Simulation summary

| compound | case | method | remark | result |
|---|---|---|---|---|
| reaction Ru(C6H6)(chd)* → Ru(C6H6)* + chd* on Ru(10-15) precovered with 1.2 chd per nm² | 1.69 nm² cell, chd: 1,3-cyclohexadiene | harmonic transition-state theory on rev-vdW-DF2 | this method missed its lab check on clean surfaces' barriers; an adsorbate's ring lies on the surface, and has nearly left its metal; DFT didn't follow the whole path; may be too fast, as any rise to the separated fragments isn't counted | log10 of the forward rate coefficient in s⁻¹ at 200 °C 11.3; log10 of the forward rate coefficient in s⁻¹ at 300 °C 11.5; log10 of the forward rate coefficient in s⁻¹ at 400 °C 11.6 |
| zircon-type hafnium silicate | fluorine–hydrogen complex (F_O–H_i), charge +1, spin 1/2, about C1 symmetry, nucleus: O with 1 Si at 1.61 Å and 2 Hf at 2.15 to 2.25 Å, 2.06 Å from the atom with the most spin | HSE | this charge is never the stable one | ¹⁷O isotropic hyperfine coupling constant -46.7 MHz; A_dip(¹⁷O) (A∥ = A_iso + 2A_dip) -15.2 MHz; ¹⁷O quadrupole coupling constant -3.00 MHz; electric field gradient asymmetry parameter 0.75; local spin population from Voronoi analysis 0.084 electrons; atomic s spin population ρs (PAW sphere) 0.006 electrons |
| germanium (Ge) | bismuth–phosphorus complex (Bi_Ge–P_Ge), M_tot = 0 μ_B at q = +2, M_tot = 1 μ_B at q = +1 | HISS | one charge is never the lowest (negative U); the pair isn't bound at some charges | generalised configuration coordinate offset ΔQ between the +2 and +1 charge states 2.87 amu^½ Å; max. atomic displacement, +2/+1 0.26 angstrom |
| bare rutile TiO2(110) | ordered monolayer of the thiol C12H23F3S (R-SH → RS* + H*, R = 12,12,12-trifluorododecyl, H* on a surface anion), 3.49 molecules per nm², 2 per cell | rev-vdW-DF2 | sensitive to the slab's thickness | N_gauche in the tails 0 per cell; average number of molecule–surface bonds 1 per molecule; average adsorbate–substrate bond length d(S–Ti) 2.40 angstrom |
| bare θ-TaN(0001), ending in Ta | O atom (in C3H7O; bonded to C, and to 3 Ta of the surface) of reacted iPrOH (split into C3H7O (on Ta) and H (on Ta)), coverage 1.12 per nm² | r2SCAN+rVV10 | the surface is metastable, as it has a lower form; other products may be lower | internuclear distance of the oxygen-carbon bond 1.50 angstrom; length of the shortest bond from oxygen to surface tantalum 2.17 angstrom; d_max(O–Ta_surf) 2.19 angstrom; height above the topmost non-hydrogen atom of the adsorbate-free surface 1.3 angstrom |
| Nb on W's site beside P on Se's site in free-standing monolayer 2H-WSe2 | - | rev-vdW-DF2 | depends on the cell's size; not checked against measurements | pairing energy (isolated defects minus complex) for neutral pair from neutral constituents -0.05 eV |
| an O vacancy near the interface of amorphous SiO2 on amorphous InGaZnO4 (model 2) | 3.2 Å into the amorphous InGaZnO4 from interface 1 | r²SCAN | one site in one model; shallow levels aren't counted; the defect moves or rebonds away from this site; a lower state of another sort isn't counted; a lower structure may be missing | only stable charge state within the gap of amorphous InGaZnO4 2 e |
| Zr(NMe2)4 adsorbed on β-Si3N4(0001) with 6.0 OH and 6.0 NH per nm² | coverage 0.67 per nm², reacted: ZrC8H25N4 (with H from the surface, on O) | HSE06-D3//r2SCAN+rVV10 | not checked against measurements; the surface is metastable, as it has a lower form; other products may be lower | E_ads for reactive adsorption from the gas phase (negative if exothermic) -2.13 eV |